DFT results

crystal  case  method  remark  s-projected atomic spin population (PAW sphere) [electrons]  spin-up minus spin-down p occupancy of the atom's PAW sphere [electrons]  net spin of d character in the atom's projector augmented-wave sphere [electrons]
low-density non-crystalline InGaZnO4 (mass density 5.53 g/cm³)  In atom (neighbours O at 2.08, 2.13, 2.14, 2.25, 2.27 and 2.36 Å; nearest metal Ga at 2.79 Å; 4.49 Å from the defect) at an O vacancy (charge +1; the missing O was bonded to 2 In and 2 Zn; nearest metals In at 1.9 Å, In at 2.2 Å, Zn at 2.4 Å, Zn at 3.1 Å and Zn at 3.6 Å)  r2SCAN  a learned potential made the glass; this form is never the stable one in HSE06  0.003  0.000  0.001